DFT results

CsGaBiH (P3m1) / MACE-MPA-0 (machine-learned potential) / formation enthalpy -0.30 eV/atom
Mg2PdO4 (Imma), Be substituting for Mg (6-fold site), 1 in 16 / HSE06 (remark: doubtful: it includes the strain energy of another functional's geometry) / ΔE_sub 1.36 eV
BiSbSSeTe (No. 6) / r2SCAN+D3(BJ) / V/N 29.6 Å³ per atom
Na2Pb2S3 (C2/m) / LDA (remark: doubtful: it includes the strain energy of another functional's geometry) / formation enthalpy -0.85 eV/atom
barium bismuthate (No. 146), Se_Bi (site 2 of 2), 1 in 8 / LDA (remark: doubtful: it includes the strain energy of another functional's geometry) / ΔE_sub 1.76 eV
ordered Zr0.5Ti0.5Au3 (No. 12), Nb_Zr, 1 in 4 / r2SCAN+SOC / N(E) within ~0.4 eV of EF 0.576 states/eV per atom
monoclinic Pb2CoTeO6 (No. 12), neutral V_O (site 2 of 2), 30-atom cell / HSE06 / average outward displacement of the defect's nearest neighbors 0.051 Å / greatest distance moved by any host atom 0.451 Å
NbW3Se7Te (No. 156), I_Se (site 4 of 7), 1 in 21 / rVV10 / N(E) within ~0.4 eV of EF 0.244 states/eV per atom
In5GaAs2Sb4 (C2), (100) surface, 6.7 Å film / PET-MAD-S 1.6+D3(BJ) (machine-learned potential) / E_surf 0.62 J m⁻²
Ga2SSe2 (I41md) / r²SCAN / lattice parameter a 7.010 Å / unit-cell parameter c 11.26 Å
LaCu2BiO2Te2 (No. 99), neutral V_O, 32-atom cell, from the pure elements / HSE06 (remark: doubtful: it includes the strain energy of another functional's geometry) / energy of formation 4.00 eV
ScZr2As (Cmcm), P substituting for As, 1 in 6 / r²SCAN / ΔE_sub -0.34 eV
Ga2AlAs2Sb (Pm), neutral As vacancy (site 4 of 4), 24-atom cell, from the pure elements / AM05 (remark: doubtful: it includes the strain energy of another functional's geometry) / energy of formation 3.24 eV
zinc indium selenide (No. 156) / mTASK / electron band mass 0.15 m_0
barium iron tantalate (No. 123), neutral V_O (next to 2 Fe), 30-atom cell, from the pure elements / r²SCAN (remark: not the ground state) / energy of formation 3.96 eV
Pb4S2SeTe (C2), neutral S-on-Se antisite, 32-atom cell, from the pure elements / AM05 (remark: doubtful: it includes the strain energy of another functional's geometry) / energy of formation 0.10 eV
Ti3InN(100) (No. 12), 8.9 Å film / HSE06 / work function φ 3.95 eV
La2CrNiO6 (No. 148) / PBEsol / V/N 11.3 Å³ per atom
Rb2SrSn2Se4 (C2/m) / GW (G₀W₀@r2SCAN) / calculated widest gap in the density of states around EF 1.573 eV / calculated energy gap between occupied and unoccupied states 1.573 eV
ordered CdS0.6Te0.4 (No. 44) / PBEsol / V/N 28.2 Å³ per atom
aluminum vanadate (No. 63) / r²SCAN / ρ 3.647 g/cm3 / average nearest-neighbour interatomic distance 1.739 Å / lattice parameter a 5.498 Å / cell length b 8.070 Å / unit-cell parameter c 5.825 Å / average distance from Al to its 6 nearest neighbors 1.914 Å
SrHOI(11-20) (No. 186), 10.5 Å film / r2SCAN+D4 / calculated smallest direct gap 4.383 eV
MgTi2Ga2(100) (No. 127), 6.9 Å film / r²SCAN / N(E) within ~0.2 eV of EF 0.824 states/eV per atom
Mn3Pt2Ni5 (Pmmm), (110) surface, 4.2 Å film / LDA / work function φ 4.94 eV